First-principles data

When Mo2WTiSe6Te2 (Cm) is calculated with PBE+D3(BJ), the shortest bond length from W to its first coordination sphere is 2.530 Å and the longest center-to-vertex distance in the W coordination polyhedron is 2.739 Å.
When WTiO5 (Pm) is calculated with DFT-PBEsol, the shortest bond length from W to its first coordination sphere is 1.776 Å and the longest center-to-vertex distance in the W coordination polyhedron is 2.120 Å.